Calculated properties

According to DFT (r2SCAN), vanadium pentoxide (V2O5) in P4/n has a compression modulus of 31 GPa. In experiments on V2O5 (Pmmn), the bulk modulus is 50 GPa.

At the r²SCAN+rVV10 level, Ca3Ga4O9 in Cmm2 shows a compression modulus of 107 GPa.

According to r²SCAN+rVV10, silicon diselenide (SiSe2) in P2_1/c has a compression modulus of 15 GPa.

At the DFT (r2SCAN) level, TmIr2P2 in P4/nmm shows a compression modulus of 208 GPa.

According to DFT (r2SCAN), NaCaSiO3(OH) in P2_1 has a compression modulus of 88 GPa.

At the DFT (r2SCAN) level, Ba2CuIrO6 in I4/m shows a compression modulus of 123 GPa.

At the DFT (r2SCAN) level, yttrium nickel borocarbide (YNi2B2C) in I4/mmm shows a compression modulus of 194 GPa. When it is measured, the bulk modulus is 200 GPa (298 K, compression under pressure).

At the DFT (r2SCAN) level, BaCuGa in P6_3/mmc shows a compression modulus of 42 GPa.

At the r²SCAN+rVV10 level, SnGeO3 in R-3 shows a compression modulus of 48 GPa.

At the DFT (r2SCAN) level, Er2Mg2Ru in I4/mmm shows a compression modulus of 58 GPa.

According to DFT (r2SCAN), zinc chromate (ZnCrO4) in Cmcm has a compression modulus of 80 GPa.

At the DFT (r2SCAN) level, Mg2Ge3O8 in P4_332 shows a compression modulus of 149 GPa.

At the DFT (r2SCAN) level, Sc3Rh2Ge3 in Cmcm shows a compression modulus of 125 GPa.

According to DFT (r2SCAN), MnGa2 in P-1 has a compression modulus of 73 GPa.

According to DFT (r2SCAN), NdCrB4 in Pbam has a compression modulus of 192 GPa.

According to DFT (r2SCAN), magnesium nitride chloride (Mg2NCl) in R-3m has a compression modulus of 89 GPa.

At the r²SCAN+U level, Cu3VO6 in Cmc2_1 shows a compression modulus of 59 GPa.

At the DFT (r2SCAN) level, NiCd in Fd-3m shows a compression modulus of 106 GPa.

According to DFT (r2SCAN), ScTa3O9 in P2_1/m has a compression modulus of 150 GPa.

At the DFT (r2SCAN) level, CeFe2GeC in Cmcm shows a compression modulus of 128 GPa.

At the DFT (r2SCAN) level, Ge2Se3 in R-3m shows a compression modulus of 28 GPa.

According to DFT (r2SCAN), Cu2SnTe2S in Imm2 has a compression modulus of 58 GPa.

At the DFT (r2SCAN) level, NaSm3Ti2Sb2O14 in P2/c shows a compression modulus of 171 GPa.

According to DFT (r2SCAN), Ti5CN4 in C2/m has a compression modulus of 289 GPa.